DFT results

Task: estimate the transition-state theory on rev-vdW-DF2//r²SCAN+rVV10 result for the etch step (*Si)SiH(OH)2 + HF(g) + H2O(g) → *SiH + H2O(g) + SiHF(OH)2(g) (HF breaking the last Si-Si back bond, with H2O as the proton's relay) on Si(111), with one H on each top Si atom (1.15 nm² cell) (remark: r2SCAN+rVV10 missed its lab check on barriers; a lower path may exist).
Answer: log10 k (k in s⁻¹) at 25 °C, starting from the adsorbed state -17.1, log10 k (k in s⁻¹) at 250 °C, starting from the adsorbed state -4.8 and log10 k (k in s⁻¹) at 600 °C, starting from the adsorbed state 1.7